Calculated properties

Within DFT-PBEsol, the (001) surface plane of tetragonal tungsten disilicide (I4/mmm, tetragonal) (film thickness 15.6 Å) is found to have a γ<sub>surf</sub> of 2.82 J/m^2.